First-principles data

An inhibitor layer of FC6H4NH2 (bound by FC6H4NH2 → C6H5NF* + H*, opening a bond of the surface) on methylated amorphous SiO$_{2}$ with 2.8 Si-CH$_{3}$/nm² and 1.4 OH/nm² (model of SiOCH) (simulation cell cross-section 1.45 nm²) was studied in r²SCAN+rVV10 (remark: this method missed its lab check on layers' densities and losses; one patch of a glass that a learned potential made; the slab may have a lower form; this layer may not form), where its ΔE per molecule added, θ = 0 → 0.7 nm⁻² equals -0.93 eV, its ΔE per molecule added, θ = 0.7 → 1.4 nm⁻² equals -0.77 eV, its ΔE per molecule added, θ = 1.4 → 2.1 nm⁻² equals -0.22 eV, its ΔE per molecule added, θ = 2.1 → 2.8 nm⁻² equals -0.34 eV, its ΔE per molecule added, θ = 2.8 → 3.4 nm⁻² equals -0.30 eV and its ΔE per molecule added, θ = 3.4 → 4.1 nm⁻² equals 0.03 eV.
An ordered monolayer of the thiol C10H5F17S (R-SH → RS* + ½ H2, R = 1H,1H,2H,2H-perfluorodecyl) on bare Cu(111) substrate was studied in optB88-vdW on rev-vdW-DF2 geometries (remark: not checked against measurements; without the metal adatoms that real thiolates bind; a small difference, which magnifies errors), where its ΔE per added molecule (2.60 → 3.04 molecules/nm², ΔE < 0 favorable) equals -4.6 eV and its ΔE per added molecule (3.04 → 3.64 molecules/nm², ΔE < 0 favorable) equals -1.9 eV.
An ordered monolayer of the carboxylic acid C12H24O2 (R-COOH → RCOO* + H*, R = undecyl, H* on a surface anion) on α-Al$_{2}$O$_{3}$ (surface orientation (0001), no adsorbates) was studied in optB88-vdW on rev-vdW-DF2 geometries (remark: not checked against measurements; a small difference, which magnifies errors), where its ΔE per added molecule (2.56 → 3.41 molecules/nm², ΔE < 0 favorable) equals -4.5 eV and its ΔE per added molecule (3.41 → 5.11 molecules/nm², ΔE < 0 favorable) equals -3.2 eV.
Within r²SCAN+rVV10, an inhibitor layer of butanethiol (bound by BuSH → C4H9S* + ½ H2) on bare TiN(100) slab (simulation cell cross-section 1.78 nm²) (remark: this method missed its lab check on layers' densities and losses) is found to have a ΔE per molecule added, θ = 0 → 0.6 nm⁻² of -1.57 eV, a ΔE per molecule added, θ = 0.6 → 1.1 nm⁻² of -1.62 eV, a ΔE per molecule added, θ = 1.1 → 1.7 nm⁻² of -1.61 eV, a ΔE per molecule added, θ = 1.7 → 2.2 nm⁻² of -1.77 eV, a ΔE per molecule added, θ = 2.2 → 3.4 nm⁻² of -1.41 eV and a ΔE per molecule added, θ = 3.4 → 3.9 nm⁻² of -1.05 eV.
An inhibitor layer of bis(dimethylamino)dimethylsilane (bound by SiMe2(NMe2)2 + H* → SiC4H12N* + C2H7N) on amorphous HfO$_{2}$ film surface with an areal OH density of 6.7/nm² (simulation cell cross-section 1.19 nm²) was studied in ωB97M-V//r²SCAN+rVV10 (remark: r2SCAN+rVV10 missed its lab check on layers' densities and losses; one patch of a glass that a learned potential made; sensitive to the site), where its ΔE per molecule added, θ = 0 → 0.8 nm⁻² equals -1.35 eV.
Within r²SCAN+rVV10 on rev-vdW-DF2 geometries, an ordered monolayer of the phosphonic acid C12H27O3P (R-PO(OH)2 → RPO3* + H2, R = dodecyl) on bare W(110) substrate (remark: not checked against measurements; a small difference, which magnifies errors) is found to have a ΔE per added molecule (3.54 → 4.04 molecules/nm², ΔE < 0 favorable) of -5.0 eV and a ΔE per added molecule (4.04 → 4.72 molecules/nm², ΔE < 0 favorable) of -4.8 eV.
Within r²SCAN+rVV10, an inhibitor layer of dichlorodimethylsilane (bound by SiMe2Cl2 → SiC2H5Cl2* + ½ H2) on clean ruthenium (0001) surface (simulation cell cross-section 1.57 nm²) (remark: this method missed its lab check on layers' densities and losses) is found to have a ΔE per molecule added, θ = 0 → 0.6 nm⁻² of -0.85 eV.